{"compound": "the aqueous cleavage of the Si-O bond of Si(OH)F2-OSi(OH)3 (a cluster model of SiO2) by water", "system": "3 further explicit waters, in pure water, associative path", "method": "LC-ωPBE-D3(BJ)/SMD//B3LYP-D4", "remark": "this method missed its lab check; the change with temperature is unreliable", "log10 of the Eyring rate per bond in s⁻¹ (80 °C, in pure water)": 5.4, "log10 of the Eyring rate per bond in s⁻¹ (160 °C, in pure water)": 5.1}
{"compound": "rutile cell of 8 TiO2 formula units with 1 O replaced with N and 1 H inserted interstitially", "system": "lowest arrangement found, stress-free, space group Cm, the ideal rutile cell's axes a ≤ b, single domain at 0 K and fixed strain", "method": "r2SCAN+rVV10 with PBEsol's Born charges and ε∞", "remark": "this method missed its lab check; undoped rutile TiO2 comes out much too soft", "permittivity between fields of ±1 MV/cm (along c)": 252, "polarization induced by 1 MV/cm (along c) [μC/cm²]": 22.20, "energy density stored at 1 MV/cm (along c) [J/cm³]": 10.35}
{"compound": "amorphous carbon-doped silicon oxide (SiCOH) with a methyl/Si molar ratio of two thirds (represented by Si27C18O45H54)", "system": "reaction Si-O + HCl → Si-Cl + H-O of one molecule with one Si-O bond, at one 1.63 Å bond picked for a low transition state, with the attacked Si bonded to 3 O and 1 C, and the leaving O to 2 Si at an angle of 140° to the bond, at the transition state", "method": "r2SCAN+rVV10", "remark": "the glass is a bond-switching model", "distance from the attacked Si to the leaving O [Å]": 1.97, "distance from the attacked Si to the molecule's Cl [Å]": 2.26, "distance from the molecule's Cl to the transferred H [Å]": 2.16, "distance from the leaving O to the transferred H [Å]": 0.98}
{"compound": "amorphous SiO2 surface bearing 4.1 OH groups per nm²", "system": "tetrakis(tert-butoxo)hafnium adsorbed on a full inhibitor layer of bis(dimethylamino)dimethylsilane (bound by SiMe2(NMe2)2 + H* → SiC4H12N* + C2H7N; 2.1 per nm²), less one molecule per cell,, 1.45 nm² cell", "method": "transition-state theory on optB88-vdW//r2SCAN+rVV10", "remark": "not checked against measurements; crowded by its periodic images; one patch of a glass that a learned potential made; the reference layer relaxed to a lower form; the slab has a lower form; with estimated vibrations", "Arrhenius activation energy of molecular desorption (250 °C) [eV]": 1.42, "log10 of the rate constant of molecular desorption in s⁻¹ (150 °C)": 3.9, "log10 of the rate constant of molecular desorption in s⁻¹ (250 °C)": 7.2, "log10 of the rate constant of molecular desorption in s⁻¹ (350 °C)": 9.3}
{"compound": "bare Si(100) slab with p(2×2) dimer buckling", "system": "C atom (bonded to 3 H and O; one of 4 alike) of intact adsorbed Ti(OMe)4, coverage 0.85 per nm²", "method": "r2SCAN ΔSCF on r2SCAN+rVV10 geometries", "remark": "not checked against measurements; less sure, as electrons probably drifted into a level that the hole pulls down", "core-level C 1s binding-energy shift (relative to C bonded to 3 H and O in gaseous Ti(OMe)4) [eV]": -0.07, "final-state (screening) part of the C 1s shift (relative to C bonded to 3 H and O in gaseous Ti(OMe)4) [eV]": -1.61}
{"compound": "clean W(110)", "system": "reaction [C4H10O3Si]H* + MoCl5 → [C4H10O3Si]MoCl4* + HCl at a full inhibitor layer of butyltrihydroxysilane (bound by Si(nBu)(OH)3 → SiC4H11O3* + ½ H2; 5.4 per nm²), 1.48 nm² cell", "method": "rev-vdW-DF2//r2SCAN+rVV10", "remark": "not checked against measurements", "reaction energy (from the separated reactants to the separated products) [eV]": 0.94}
{"compound": "the gas-phase ion-pair formation e⁻ + MoCpCl → MoCl⁺ + Cp⁻ + e⁻", "method": "r2SCAN-D4//ωB97X-D3(BJ)", "remark": "not checked against measurements", "thermochemical threshold energy at 0 K [eV]": 10.22}
{"compound": "Rh self-diffusion along the Σ5 (001) twist grain boundary in fcc Rh", "method": "RPBE", "remark": "the same calculation in r2SCAN missed its lab check", "formation energy of the Rh vacancy [eV]": 1.17}
{"compound": "uncoated Cu2O(111) substrate", "system": "ordered monolayer of the thiol C12H26S (R-SH → RS* + H*, R = dodecyl, H* on a surface anion), 3.23 molecules per nm², 1 per cell", "method": "rev-vdW-DF2", "remark": "this kind of calculation missed its lab check; such changes were mostly too negative; a non-stoichiometric surface may be more stable; includes a rearrangement of the surface", "change in work function on coating (the step in the vacuum level, with no band bending) [eV]": -1.36}
{"compound": "aqueous-phase hydrolysis of the Si-O linkage by H3O⁺ in the Si(CH3)(OH)2-OSiH3 cluster representing a low-κ organosilicate dielectric", "system": "3 further explicit waters, etchant at 1 mol/L, associative path", "method": "ωB97M-V/C-PCM//B3LYP-D4", "remark": "this method missed its lab check; probably too high, as the hydronium must stay beside the bond", "Gibbs energy of the reactant complex relative to the separated reactants (25 °C) [kJ/mol]": 30.5, "Gibbs energy of the first transition state relative to the separated reactants (Si-O forms and 2 H transfers, 25 °C) [kJ/mol]": 86.5, "Gibbs energy of the intermediate relative to the separated reactants (adduct, 25 °C) [kJ/mol]": 84.9, "Gibbs energy of the second transition state relative to the separated reactants (Si-O breaks and H transfer, 25 °C) [kJ/mol]": 86.9, "Gibbs energy of the product complex relative to the separated reactants (25 °C) [kJ/mol]": 41.8}
{"compound": "anatase TiO2(001) with a terminal hydroxyl coverage of 4.7 OH/nm²", "system": "reaction O-H* + (O)2TiCl2* → (O)3TiCl* + HCl (later ligand exchange; following O-H* + TiCl4 → O-TiCl3* + HCl and then O-H* + O-TiCl3* → (O)2TiCl2* + HCl; the grafted Ti is bonded to two O of the surface), 1.28 nm² cell", "method": "RPBE//r2SCAN+rVV10", "remark": "not checked against measurements; may be largely strain", "reaction energy (to the separated products) [eV]": 0.92, "reaction energy (to the adsorbed products, before desorption) [eV]": 1.10, "desorption energy of the gaseous product [eV]": -0.18}
{"compound": "the reaction CoH(PF2)(PF3)* → CoH(PF3)* + PF2* on Al/Co-terminated CoAl(110)", "method": "harmonic transition-state theory on rev-vdW-DF2", "remark": "this method missed its lab check on barriers; a ligand is bound by another atom than usual; the program warned about an electronic state", "log10 of the backward rate constant in s⁻¹ (300 °C, per site at unit coverages)": 6.9}
{"compound": "beta-SiC", "system": "Cu at the C position, charge +3, Cu relaxed off the site, like an interstitial beside a vacancy", "method": "HSE06 (partly with r2SCAN force constants) + T-matrix", "remark": "not checked against measurements; the defect's scattering is probably a little low; a weak resonance can come from the cell's size; from a small supercell, whose images affect the defect strongly", "resonant phonon-scattering frequency [THz]": 3.8}
{"compound": "MgO", "system": "Al at the Mg position, charge +1", "method": "r2SCAN", "on-site force constant of Al (in any direction) [eV/Å²]": 17.5}
{"compound": "MeOH adsorbed on bare NiSi(010), in the setting Pnma, whose b is the shortest axis", "system": "coverage 0.89 per nm², intact", "method": "RPBE", "remark": "the thin slab distorts; the surface is metastable, as it has a lower form", "shortest bond from adsorbate O to surface Si [Å]": 1.96}
{"compound": "P + Ti system (two neutral atoms in free space)", "system": "lowest electronic state found, head-on collision, by centre-of-mass energy", "method": "scalar-relativistic Hartree-Fock", "remark": "not checked against measurements", "distance of closest approach (at 3000 eV) [Å]": 0.2923}
{"compound": "bare amorphous InGaZnO4 substrate", "system": "surface Zn atom (bonded to 3 O, and to Cl of the adsorbate; 1.5 Å below the adsorbate-free surface's top heavy atom; one of 2 alike) beside reacted HCl (split into Cl (on Zn) and H (on O)), coverage 0.86 per nm²", "method": "PBEsol ΔSCF on r2SCAN+rVV10 geometries", "remark": "its lab check passed, but had no case like this; one small patch, and a learned potential made the glass; other products may be lower", "core-level Zn 2p3/2 binding-energy shift (relative to the substrate's own line) [eV]": 0.36}
{"compound": "HfO2/SiO2 on Si(001)", "system": "O atom (bonded to 2 Si at 1.64 to 1.66 Å with an angle of 140°; 5.8 Å from the defect's centre; 1.0 Å into the amorphous SiO2 from the Si/SiO2 interface at the channel's upper face) at interstitial H (charge +1; 0.9 Å into the Si from the Si/SiO2 interface at the channel's upper face) in a stack", "method": "r2SCAN ΔSCF on HSE06 geometries", "remark": "atoms' shifts narrowly missed their lab check; one small model of the interface", "core-level O 1s binding-energy shift (relative to the same atom without the defect) [eV]": 0.22}
{"compound": "Cl occupying the oxygen site in amorphous 5:1:6 In-Ga-Zn oxide", "system": "at an O site originally bonded to Zn at 1.91 Å, Zn at 1.93 Å, Zn at 1.94 Å, Zn at 1.98 Å, Fermi level at the conduction band minimum, against ½Cl2 and ½O2", "method": "HISS", "remark": "a learned potential made the glass; not checked against measurements; one site in one model", "formation energy (charge +1) [eV]": 2.22, "formation energy (charge -1) [eV]": 2.73}
{"compound": "cyclo[CH(CH2CH3)CH2CH2CH2CH2CH2] adsorbed on Ru(10-11)", "method": "detailed balance with unit sticking on rev-vdW-DF2", "remark": "this method missed its lab check on binding energies", "log10 of the desorption rate constant in s⁻¹ (200 °C)": 6.2, "log10 of the desorption rate constant in s⁻¹ (300 °C)": 8.0, "log10 of the desorption rate constant in s⁻¹ (400 °C)": 9.2}
{"compound": "[Mg(H3SiO4)(H2O)5]⁺ in aqueous solution", "system": "octahedral, singlet, ligand bound by 1 O, protonated at O ×3; ligand, in any protonation state: silicate", "method": "B3LYP-D4/C-PCM with no outer waters", "O-H bond length of the most positive H [Å]": 0.970, "zero-point energy [kJ/mol]": 446.1, "coordination number of Mg": 6}
{"compound": "H atom adsorbed on the clean Ir(111) surface", "system": "coverage 0.98 per nm²", "method": "vdW-DF2", "shortest bond from adsorbate H to surface Ir [Å]": 1.61}
{"compound": "cation-deficient wurtzite GaN with 2.08% of cation sites vacant to compensate Zr on 6.25% of cation sites", "system": "stress-free, one quasi-random Ga44Zr3N48 cell", "method": "r2SCAN+rVV10", "density [g/cm³]": 6.004, "effective polar phonon frequency (perpendicular to c) [cm-1]": 537, "effective polar phonon frequency (along c) [cm-1]": 501}
{"compound": "cubic ZnS", "system": "O diffusing interstitially, path: the lowest for long-range travel, charge -2", "method": "HSE06", "remark": "not checked against measurements", "lowest principal value of the saddle's elastic dipole less the ground state's orientation average (positive if it expands the crystal) [eV]": -10.5, "middle principal value of the saddle's elastic dipole less the ground state's orientation average (positive if it expands the crystal) [eV]": -7.2, "highest principal value of the saddle's elastic dipole less the ground state's orientation average (positive if it expands the crystal) [eV]": 4.5}